| Crystal | Space group | Case | Method | Remark | Result |
|---|---|---|---|---|---|
| ordered GaSe0.75S0.25 | C2/m, No. 12 | ultrathin sheet, 1L nanosheet | rVV10 | doubtful | direction-averaged hole mass m_h (harmonic mean) 2.715 m_e |
| In2Al3Ga3P6Sb2 | Cm | - | DFT-r2SCAN | doubtful: the gap is so narrow that the bands may be inverted | direction-averaged hole mass m_h (harmonic mean) 0.245 m_e |
| ordered Al1.5Ga2.5C3 | Pm, No. 6 | - | PBEsol+D3(BJ) | - | direction-averaged hole mass m_h (harmonic mean) 0.468 m_e |
| SnWMoS6 | Cm, No. 8 | ultrathin sheet, 2L | r2SCAN+D3(BJ) | - | direction-averaged hole mass m_h (harmonic mean) 0.716 m_e |
| CuAgTlAlS4 | I-4 | - | DFT-HSE06 | - | direction-averaged hole mass m_h (harmonic mean) 0.535 m_e; mixing enthalpy with respect to I-4 Ag2TlAlS4 and I-4 Cu2TlAlS4 0.050 meV atom⁻¹ |
| WMoS3Se | C2/m, No. 12 | ultrathin sheet, 3L | SCAN+rVV10 | - | direction-averaged hole mass m_h (harmonic mean) 0.837 m_e |
| CdAt2 | R-3m | sheet, 2 layers | r2SCAN+D3(BJ) | - | direction-averaged hole mass m_h (harmonic mean) 0.593 m_e |
| FrK2As | Fm-3m | - | HISS | doubtful | direction-averaged hole mass m_h (harmonic mean) 0.413 m_e |
| YAgS2 | P2/m, No. 10 | - | N12 | - | direction-averaged hole mass m_h (harmonic mean) 0.441 m_e |
| Ca3Bi3As2PSe2S | P1, No. 1 | - | DFT-PBEsol | - | direction-averaged hole mass m_h (harmonic mean) 0.380 m_e; Voigt–Reuss–Hill shear modulus 34.39 GPa; Hill-averaged Young's modulus 85.73 GPa; highest phonon frequency at q = 0 for the cell used in the calculation 243.6 1/cm; mixing enthalpy with respect to Cm Ca3Bi3As2PS3 and Cm Ca3Bi3As2PSe3 2.472 meV atom⁻¹; isotropic Poisson ratio (VRH) 0.247 |
| Sn2GeSiO8 | P2/m, No. 10 | - | DFT-PBEsol | - | direction-averaged hole mass m_h (harmonic mean) 1.378 m_e; Voigt–Reuss–Hill shear modulus 115.3 GPa; Hill-averaged Young's modulus 295.4 GPa; highest phonon frequency at q = 0 for the cell used in the calculation 835.2 1/cm; isotropic Poisson ratio (VRH) 0.281; speed of sound (longitudinal, polycrystalline) 7.794 km/s |
| CdAl4SbAs3Se | Pm, No. 6 | - | DFT-r2SCAN | - | direction-averaged hole mass m_h (harmonic mean) 0.308 m_e |
| MgZn3Cd6S2Te8 | P1, No. 1 | - | DFT-r2SCAN | - | direction-averaged hole mass m_h (harmonic mean) 0.455 m_e; mixing enthalpy with respect to Imm2 Mg2Cd3STe4 and Imm2 Zn2Cd3STe4 1.398 meV atom⁻¹ |
| Bi2Sb4S3Te6 | Cm, No. 8 | ultrathin sheet, 2L | rVV10 | - | direction-averaged hole mass m_h (harmonic mean) 0.365 m_e |
| La4AlGa3O12 | P-1, No. 2 | - | DFT-PBEsol | doubtful | direction-averaged hole mass m_h (harmonic mean) 1.771 m_e |
| Fr2Te3 | Cmc2_1, No. 36 | - | r2SCAN+D4 | doubtful | direction-averaged hole mass m_h (harmonic mean) 1.289 m_e |